First-principles data

Calculations on Hg2MgZn3S6 (Pm) with r2SCAN yield a ρ_calc of 5.092 g/cm3, a mean NN distance of 2.388 Å, a lattice parameter a of 6.850 Å, a b lattice parameter of 3.951 Å, a c lattice constant of 10.07 Å and a β (conventional cell) of 103.1 deg.
Calculations on ordered InAl0.5Ga0.5Se3 (R3m) (+1.5% uniaxial strain parallel to [11-20]) with r²SCAN+D3(BJ) yield a directionally averaged hole effective mass (harmonic mean) of 0.711 m₀, an E(ε) − E(0) of 1.423 meV atom⁻¹ and a uniaxial normal stress (compression negative) of 1.210 GPa.
With PBEsol, we obtain for HfSTe (F-43m) a bulk elastic modulus of 39 GPa.
Calculations on CoPd2Zn (P4mm) (-0.75% biaxial strain parallel to (001)) with PBEsol yield an electronic DOS in a window of about ±0.2 eV centered on the Fermi energy of 0.796 states/eV per atom, a ⟨v_F⟩ of 3.204 10⁵ m/s, a DOS spin polarization near E_F of -52.60 %, a largest atomic spin magnetic moment of 1.587 μB, a magnetocrystalline anisotropy K per atom (K > 0 for an easy axis) of 0.081 meV atom⁻¹ and a K_u of 0.989 MJ/m³.
With LDA (VWN), we obtain for L12 PtCu3 (under uniaxial strain of +3% in the [110] direction, other dimensions fixed) (remark: doubtful) a ⟨v_F⟩ of 5.239 10⁵ m/s.
Calculations on BaLuP2O8 (P-3m1) (-1% biaxial strain parallel to (0001)) with r²SCAN+D4 yield a calculated E_gap of 0.00 eV.
Calculations on C18H10Cl2O2Te2 (P21/c) with rVV10 yield a wavenumber of the lowest-lying optical phonon at the Brillouin zone centre (negative if imaginary) of 16.85 cm^-1.
Calculations on Ag6InSb (I4/mmm) with HISS yield an electronic DOS in a window of about ±0.2 eV centered on the Fermi energy of 0.186 states/eV per atom.
With r2SCAN, we obtain for AgAu2Fe4 (Cmmm) (remark: doubtful: it includes the strain energy of another functional's geometry) an E_form of 0.20 eV/atom.
Calculations on O1-NiO2 with HSE06+D3 yield a calculated lowest direct bandgap of 2.841 eV.
With vdW-DF-C09, we obtain for LuCuO2 (R-3m) an elastic stiffness coefficient c33 of 316.0 GPa, an elastic stiffness coefficient c44 of 10.57 GPa and a ν_VRH of 0.383.
Calculations on Ag3Cu5 (P2/m) with LDA (remark: doubtful: the k-mesh, or the interpolation on it, may be too coarse) yield an electronic DOS in a window of about ±0.2 eV centered on the Fermi energy of 0.296 states/eV per atom.